Calculated properties

| Crystal | Functional | Remark | Result | measured |
|---|---|---|---|---|
| Ru on Si(110) | r²SCAN with HSE06 band edges | this method failed a lab check: a barrier's change between two contacts on one III–V crystal; this method failed a lab check: a barrier's change between two nitrides or other such compounds on Si or Ge | barrier height Φ_Bn 0.571 eV; barrier height Φ_Bp 0.548 eV | Ru on Si: Schottky barrier for electrons 0.76 eV (300 K, n-type) |
| Co(0001) deposited on ZrSiO₄(101) | r²SCAN+rVV10 with HSE06 band edges | - | barrier height Φ_Bn 3.01 eV | - |
| film of tetragonal TaMoN(001) on hexagonal WC(101̄0) | r²SCAN+rVV10 | - | work of separation per unit area 2.44 J m-2; shortest interatomic distance across the interface 2.08 Å; contact potential difference (CPD) -2.83 eV | - |
| face-centered cubic Ag(111)/tetragonal Zr₃GeO₈(001) interface, lattice match 2 | r²SCAN+rVV10 with HSE06 band edges | this method failed a lab check: a barrier's change between two metals on one substrate | barrier height Φ_Bn 1.29 eV; barrier height Φ_Bp 4.42 eV | - |